First-principles data

rutile GeO2 (P42/mnm), N on O's site next to interstitial H, charge 0, Cs symmetry, local vibrational mode: the 2nd highest of 3, a bend or wag of H across its bond to N by r²SCAN => proportion of the vibrational mode's kinetic energy localised on the hydrogen of the defect 0.96, proportion of the vibrational mode's kinetic energy localised on the nitrogen of the defect 0.03, angle of the mode eigenvector to the crystallographic c axis at the defect's hydrogen atom 90 deg